Nb2NaKO6 [R3m, rhombohedral] / LDA (VWN) (remark: doubtful: it includes the strain energy of another functional's geometry) / mixing energy relative to KNbO3 and NaNbO3 in the R3m structure 1.781 meV/atom